A Ni-for-Ti substitution in rutile titanium dioxide (total magnetic moment 2 μB for q = +2 and 1 μB for q = +1) was studied in DD-r2SCAN (remark: the same atoms are lower as another defect; the spin is unsure; one charge is never the lowest (negative U); depends on the cell's size; such values missed their lab check), where its ħΩ (charge +2, +2/+1 configuration coordinate) equals 28 meV, its E(q = +1, Req of q = +2) − E(q = +1, Req of q = +1) equals 1.06 eV, its Huang-Rhys parameter for charge state +1, from the relaxed geometry of charge state +2 equals 30, its ħΩ (charge +1, +2/+1 configuration coordinate) equals 30 meV and its PL FWHM (0 K, electron capture, initial charge +2) equals 0.48 eV.

The complex formed by an Al-for-Hf substitution and an Al-for-Hf substitution in monoclinic hafnium oxide in P21/c (total magnetic moment 1 μB for q = +1 and 0 μB for q = 0) was studied in HSE06 hybrid DFT (remark: the same atoms are lower as another defect; such values missed their lab check), where its ħΩ (charge +1, +1/0 configuration coordinate) equals 29 meV, its E(q = 0, Req of q = +1) − E(q = 0, Req of q = 0) equals 1.49 eV, its Huang-Rhys parameter for charge state 0, from the relaxed geometry of charge state +1 equals 45, its ħΩ (charge 0, +1/0 configuration coordinate) equals 29 meV and its PL FWHM (0 K, electron capture, initial charge +1) equals 0.57 eV.

The complex formed by a Be-for-Ga substitution and an Al-for-Ga substitution in gallium nitride (GaN) (total magnetic moment 1 μB for q = 0 and 0 μB for q = -1) was studied in r2SCAN meta-GGA (remark: one charge would lose its carrier to a band; such values missed their lab check), where its ħΩ (charge 0, 0/-1 configuration coordinate) equals 27 meV, its E(q = -1, Req of q = 0) − E(q = -1, Req of q = -1) equals 0.99 eV, its Huang-Rhys parameter for charge state -1, from the relaxed geometry of charge state 0 equals 18, its ħΩ (charge -1, 0/-1 configuration coordinate) equals 51 meV and its PL FWHM (0 K, electron capture, initial charge 0) equals 0.47 eV.